First-principles data

At the r2SCAN level, ordered Hf₀.₂₅Zr₀.₇₅Ru (Pmmm) shows a mean imaginary dielectric constant ε₂ due to interband transitions at wavelengths of 800 to 2500 nm of 29. According to r2SCAN, Hf₃Rh₄Ge₂Si₂ (Immm) has a mean imaginary dielectric constant ε₂ due to interband transitions at wavelengths of 800 to 2500 nm of 23. According to r2SCAN, Sc₂AsS (R3̄m) has a mean imaginary dielectric constant ε₂ due to interband transitions at wavelengths of 800 to 2500 nm of 1.3. At the r2SCAN+rVV10 level, strontium rhodium arsenide (Sr₂RhAs) (Amm2) shows a mean imaginary dielectric constant ε₂ due to interband transitions at wavelengths of 800 to 2500 nm of 6.7. At the r2SCAN level, CaLaIr₂Ga intermetallic (Imm2) shows a mean imaginary dielectric constant ε₂ due to interband transitions at wavelengths of 800 to 2500 nm of 30. At the r2SCAN level, Mg2Au9Zn3 (C222) shows a mean imaginary dielectric constant ε₂ due to interband transitions at wavelengths of 800 to 2500 nm of 45. According to r2SCAN, ScTiGa2 (P4/mmm) has a mean imaginary dielectric constant ε₂ due to interband transitions at wavelengths of 800 to 2500 nm of 23. According to r2SCAN+rVV10, indium tin telluride (InSnTe₃) (C2/m) has a mean imaginary dielectric constant ε₂ due to interband transitions at wavelengths of 800 to 2500 nm of 12. According to r2SCAN, cerium iron silicide (CeFe₂Si₂) (I4/mmm) has a mean imaginary dielectric constant ε₂ due to interband transitions at wavelengths of 800 to 2500 nm of 40. At the r2SCAN level, V₂CrAl intermetallic (P4/mmm) shows a mean imaginary dielectric constant ε₂ due to interband transitions at wavelengths of 800 to 2500 nm of 23. At the r2SCAN level, V₂Rh₃Ir₃ intermetallic (Pmmm) shows a mean imaginary dielectric constant ε₂ due to interband transitions at wavelengths of 800 to 2500 nm of 66. At the r2SCAN level, palladium indium selenide (Pd₇InSe₂) (I4/mmm) shows a mean imaginary dielectric constant ε₂ due to interband transitions at wavelengths of 800 to 2500 nm of 44. At the r2SCAN level, yttrium zirconium germanide (YZrGe₄) (Amm2) shows a mean imaginary dielectric constant ε₂ due to interband transitions at wavelengths of 800 to 2500 nm of 37. According to r2SCAN, Zr₃Co₂Pd intermetallic (P4/mmm) has a mean imaginary dielectric constant ε₂ due to interband transitions at wavelengths of 800 to 2500 nm of 41. At the r2SCAN+rVV10 level, barium lanthanum telluride (BaLa₃Te₄) (Cmmm) shows a mean imaginary dielectric constant ε₂ due to interband transitions at wavelengths of 800 to 2500 nm of 2.7. At the r2SCAN level, Au₈In₂Sn intermetallic (Immm) shows a mean imaginary dielectric constant ε₂ due to interband transitions at wavelengths of 800 to 2500 nm of 64. According to r2SCAN, Sr₃Cu₂Sn₄ intermetallic (C2/m) has a mean imaginary dielectric constant ε₂ due to interband transitions at wavelengths of 800 to 2500 nm of 15. According to r2SCAN, lanthanum palladium silver antimonide (La₂Pd₄AgSb₃) (P4̄m2) has a mean imaginary dielectric constant ε₂ due to interband transitions at wavelengths of 800 to 2500 nm of 28. At the r2SCAN level, hafnium nickel phosphide (HfNiP) (Pnma) shows a mean imaginary dielectric constant ε₂ due to interband transitions at wavelengths of 800 to 2500 nm of 26. At the r2SCAN level, TiRhIrIn intermetallic (I4̄m2) shows a mean imaginary dielectric constant ε₂ due to interband transitions at wavelengths of 800 to 2500 nm of 14. According to r2SCAN, TiPd6Cu2 (C2/m) has a mean imaginary dielectric constant ε₂ due to interband transitions at wavelengths of 800 to 2500 nm of 54. At the r2SCAN+rVV10 level, CaLa2Bi3 (Immm) shows a mean imaginary dielectric constant ε₂ due to interband transitions at wavelengths of 800 to 2500 nm of 14. According to r2SCAN, NbRh₃ intermetallic (P6₃/mmc) has a mean imaginary dielectric constant ε₂ due to interband transitions at wavelengths of 800 to 2500 nm of 33. At the r2SCAN level, Pr₃Os intermetallic (Pnma) shows a mean imaginary dielectric constant ε₂ due to interband transitions at wavelengths of 800 to 2500 nm of 46.